r²SCAN on r²SCAN+rVV10 geometries predicts that a surface Cu atom (bonded to 9 Cu, and to Hf of the adsorbate; 0.1 Å below the adsorbate-free surface's top heavy atom; one of 2 alike) beside intact adsorbed Hf(OMe)4 on clean Cu(111) (areal coverage of 1.14 per square nanometer) has a Bader charge of Cu (ground state) of -0.10 e, a Bader charge of Cu (with the core hole, counting its charge) of 0.36 e and a range of the initial-state Cu 2p3/2 shifts over the like atoms (highest less lowest) of 0.30 eV.